Computed values

When HfNi [P4/nmm] is calculated with r²SCAN+rVV10, the volume per atom is 15.8 Å³/atom. We ran SOGGA on cubic NbVW₂ [No. 216] and found that its volume per atom is 15.3 Å³/atom.